Simulation summary

silicon dangling bond with two O back-bonds and one Si back-bond near the SiO2/Si(110) interface, 1.4 Å into the amorphous SiO2 from interface 1, total charge -1, reaction: Si-H + H in a bond of the channel → bare Si + H2
functional: r2SCAN
remark: one path at one site in one model; the bonds that change differ from those named; the products have a lower arrangement; the same calculation in HSE06 missed its lab check
energy of the final state relative to the neutral dangling bond alone, H2 in the gas and an electron at the conduction edge of Si: 0.96 eV